Computed values

r²SCAN gives As2 Ca1 Mn2 (No. 139) a theoretical bandgap of 0.30 eV.

a calculation of effective masses (r2SCAN on HSE06's structure, without spin-orbit coupling) gives InGa3AsP3 (Pmm2) a hole effective mass in the lightest direction of 0.14 mₑ, a vertical energy spacing from the valence band edge to the next band below of 0.24 eV, a closest approach in energy of the next band to the lowest conduction band in the vicinity of the CBM of 0.22 eV, a minimum splitting between the top two valence bands near the VBM of 0.15 eV and a mean m* of the heavier charge carrier (r²SCAN) of 0.36 mₑ.